DFT results

Calculations on the recoil ejection of O from the surface of bare amorphous Al2O3 (kick along the outward normal to the O atom, which has 3 O-Al bonds to the surface and lies 0.71 Å below the highest atom, 1.11 nm² cell at 0 K) with PBEsol on r2SCAN geometries (remark: not checked against measurements; a learned potential made the glass) yield a rigid dissociation energy for loss of neutral O (no atoms relaxed) of 9.29 eV.

Calculations on the recoil ejection of O from the surface of clean m-ZrO2(-111) (kick 50° from the outward normal at a random open azimuth to the O atom, which has 2 O-Zr bonds to the surface and is outermost, 1.33 nm² cell at 0 K) with DFT-r2SCAN (remark: not checked against measurements) yield a rigid dissociation energy for loss of neutral O (no atoms relaxed) of 9.42 eV.

With HSE06 on r2SCAN geometries, we obtain for the recoil ejection of HfBr2 from the surface of rearranged form of bare monoclinic HfO2(001), then modified (O replaced by 2 Br: 2.8 per nm²) (kick along the outward normal to the group HfBr2 as a whole with ligands that it shared with its neighbours, which has 3 Hf-O and 2 Br-Hf bonds to the surface and whose Hf lies 2.47 Å below the highest atom, 1.06 nm² cell at 0 K) (remark: not checked against measurements; may be of another electronic state than r2SCAN's) a ΔE for removal of neutral HfBr2 to infinity (all atoms frozen) of 14.61 eV.

With r2SCAN+rVV10 on r2SCAN geometries, we obtain for the recoil ejection of CuCl from the surface of Cu(100), with half a layer of Cl in fourfold hollows (c(2×2)) (kick along the outward normal to the group CuCl as a whole with ligands that it shared with its neighbours, which has 8 Cu-Cu, 1 Cu-Cl and 3 Cl-Cu bonds to the surface and whose Cu lies 1.66 Å below the highest atom, 1.01 nm² cell at 0 K) (remark: the same calculation in r2SCAN missed its lab check on differences between elements' cohesive energies) a ΔE for removal of neutral CuCl to infinity (all atoms frozen) of 5.03 eV.

Calculations on the recoil ejection of N from the surface of β-Si3N4(0001) with 6.0 Si-H and 6.0 NH per nm² (kick along the outward normal to the N atom, which has 3 N-Si bonds to the surface and lies 1.01 Å below the highest atom, 1.50 nm² cell at 0 K) with PBEsol on r2SCAN geometries (remark: not checked against measurements) yield a rigid dissociation energy for loss of neutral N (no atoms relaxed) of 11.35 eV.

With DFT-r2SCAN, we obtain for the recoil ejection of SiH2 from the surface of Si(110), with one H on each top Si atom, then modified (added HCl: 0.8 per nm²) (kick along the outward normal to the group SiH2 as a whole, which has 2 Si-Si bonds to the surface and whose Si lies 1.36 Å below the highest atom, 1.25 nm² cell at 0 K) (remark: this method missed its lab check on differences between elements' cohesive energies) a ΔE for removal of neutral SiH2 to infinity (all atoms frozen) of 5.30 eV.